DFT results

PBEsol predicts that Si: silicon with 1 F and 2 Si added, structure a4a90f has a total energy change from the initial state of 0.79 eV.